When RbVF3 [Pm-3m] is calculated with DFT-HSE06, the theoretical band gap is 4.14 eV.
When LaPtP [#194] (at the lattice parameters of LaPtAs) is calculated with mBEEF, the theoretical band gap is 0.00 eV.
When Hg<sub>3</sub>As<sub>2</sub>I<sub>2</sub> [#12] (pressurized to 1 GPa) is calculated with DFT (LDA) (remark: without LO-TO splitting), the highest zone-center phonon is 225 cm-1.
When ordered PbS<sub>0.25</sub>Se<sub>0.5</sub>Te<sub>0.25</sub> [#10] (under biaxial strain of +0.8% in the (001) plane) is calculated with BEEF-vdW, the theoretical smallest direct gap is 0.477 eV.
We ran DFT-HSE06 on BaCa<sub>2</sub>Sb<sub>2</sub> [#164] and found that its formation energy is -1.21 eV/atom.
When BaSn<sub>2</sub>O<sub>3</sub> [#15] (+0.75% [001]/[010] shear strain) is calculated with DD-PBE0, the theoretical smallest direct gap is 2.579 eV.
When spinel zinc gallium oxide is calculated with DFT-PBEsol, the volume is 10.4 Å³/atom.
When CaGe<sub>3</sub>S<sub>4</sub> [#6] (under biaxial strain of +1.2% in the (010) plane) is calculated with BEEF-vdW, the theoretical smallest direct gap is 0.853 eV.